DFT results

1. BiMgK, (100)-cut slab, around 7 Å in thickness, indices relative to the ordered structure's axes, outermost K exchanged for Tl: HSE06 theoretical minimum direct band gap 0.613 eV
2. CdIrTh (P-62m): PET-OMat-S (machine-learned potential) average volume per atom 23 Å³ per atom
3. VNb3C2(11-20) (P3m1), 6.2 Å thin film: HSE06 (remark: doubtful: the step to a band edge, which was taken from another method's bands, may not hold here) theoretical electronic band gap 0.2 eV
4. chalcopyrite CuAlSe2 (I-42d), (110) surface, 3.9 Å film: LDA (remark: doubtful: it includes the strain energy of another functional's geometry) specific surface energy 0.5 J m-2
5. SnCuAg2 (Pmn21): SevenNet-0 (machine-learned potential) average volume per atom 18 Å³ per atom
6. ordered Zn0.75Cd0.25Te (P-43m): LDA E_f -0.4 eV atom⁻¹
7. CdCoIrSi (P4mm): PET-OMat-S (machine-learned potential) average volume per atom 14 Å³ per atom
8. ordered Cd0.5Hg0.5S0.5Te0.5(11-20) (P3m1), 6.5 Å thin film: RPBE (remark: doubtful: it includes the strain energy of another functional's geometry) specific surface energy 0.0 J m-2
9. ordered InAl0.5Ga0.5O3 (Cm): r²SCAN (remark: doubtful: it includes the strain energy of another functional's geometry) mixing enthalpy with respect to C2/m InGaO3 and C2/m InAlO3 4.926 meV/atom
10. ZnO (F-43m): SevenNet-0 (machine-learned potential) E_f -1.5 eV atom⁻¹ [experimental value: ZnO (zincite, P63mc): formation enthalpy = -83.7 kcal/mol (298 K)]
11. iron, (111)-cut slab, t ≈ 8 Å, outermost Fe atoms replaced with Mn: WC (remark: doubtful) electronic density of states near the Fermi level (within about 0.2 eV) 1.351 states/eV per atom
12. ordered Sn0.5Ge0.5O2, (100)-cut slab, approximately 10 Å in thickness, {110}-oriented with respect to the parent tetragonal axes: LDA ionization potential (IP) 8.1 eV